Computed values

Formula; System; observed; Functional; Remark; Result
delta-SnAu; -; a = 4.322, c = 5.523 Å (NiAs type, 298 K); DFT-r2SCAN; -; "a-axis lattice constant 4.354 Å; unit cell dimension c 5.606 Å"
wurtzite Al0.75Sc0.25N with La on 16.7% of the cation sites; (0001) film at -3% biaxial strain, one quasi-random Al28Sc12La8N48 cell, uniform polarization reversal through the layered hexagonal structure; -; r2SCAN+rVV10; not checked against measurements; "polarization reversal barrier 413.2 meV per formula unit; energy difference between the reversed and initial states at fixed dopant positions -5.9 meV per formula unit; switched charge density along c divided by two (Ps) 120.2 μC cm⁻²"
clean tungsten (110) surface; "reaction MoOF4 → MoOF3* + F* at a full inhibitor layer of acetylacetone (enol) (bound by Hacac → C5H7O2* + ½ H2; 2.7 per nm²), 1.48 nm² cell, gas at 10 Pa"; -; transition-state theory on optB88-vdW//r2SCAN+rVV10; "not checked against measurements; other bonds change too; the adsorbed precursor is ionized, so this holds only at about one per cell; with estimated vibrations"; "log10 of the rate constant from the adsorbed state in s⁻¹ at 400 °C 8.2; log10 of the site-normalized forward reaction rate in s⁻¹ at 400 °C, treating the reaction as irreversible 3.7"
a-GaZnO (Ga:Zn = 5:1); "O atom (bonded to 2 Ga and 1 Zn; 3.09 Å from the defect) at an O vacancy holding one H (charge +1; as H on metal; the missing O was bonded to 3 Ga; nearest metals Ga at 1.8 Å, Ga at 2.0 Å, Ga at 2.0 Å, Zn at 3.2 Å and Ga at 3.4 Å)"; -; LAK on r2SCAN geometries; "such values missed their lab check; a learned potential made the glass; includes a lasting rearrangement of the glass"; NQCC C_Q for ¹⁷O 4.84 MHz
Mo(110) with 8.0 F per nm² on its terrace; etch step *MoF4 + *F → MoF5(g) (the Mo is an adatom, and takes F from the terrace), 1.12 nm² cell; -; RPBE//r2SCAN+rVV10; "not checked against measurements; the open-shell product is less sure; the product is barely a minimum"; product desorption energy 1.30 eV
In-Ga-Zn oxide (amorphous, 1:3:6 metal atomic ratio); "Ga atom (bonded to 5 O; 3.85 Å from the defect) at interstitial H (charge +1; as a hydroxyl; nearest metals Zn at 2.4 Å, Zn at 2.5 Å, Zn at 2.5 Å, Zn at 2.6 Å and Ga at 2.8 Å)"; -; LAK on r2SCAN geometries; "such values missed their lab check; a learned potential made the glass; the sign means little, as η is near 1"; ⁷¹Ga C_Q 18.5 MHz
gas-phase dissociative ionization e⁻ + Se(NEtMe)(OH) → Se(NEtMe)⁺ + OH + 2 e⁻; -; -; ωB97M-V//ωB97X-D3(BJ); not checked against measurements; reaction threshold energy from thermochemistry at 0 K 10.20 eV
rupture of the Si–O linkage in an anionic cluster model of borosilicate glass, Si(OH)₃-OB(OH)₃⁻, by H₃PO₄ with water as solvent; 3 further explicit waters, etchant at 1 mol/L, associative path; -; PBE0-D3(BJ)/SMD//B3LYP-D4; this method missed its lab check; "Gibbs free energy of the reactant complex relative to the separated reactants at 25 °C -22.0 kJ/mol; Gibbs free energy change at 25 °C from the separated reactants to transition state 1 (Si-O bond-forming step) 38.0 kJ/mol; ΔG(INT1, adduct) at 25 °C relative to separated reactants 31.1 kJ/mol; ΔG(separated reactants → TS2) at 25 °C (H transfer) 39.6 kJ/mol; ΔG(IM2) relative to isolated reactants (adduct, T = 25 °C) 17.3 kJ/mol; Gibbs energy ΔG at 25 °C of transition state 3 (silicon–oxygen bond cleavage accompanied by hydrogen transfer) referenced to infinitely separated reactants 25.6 kJ/mol"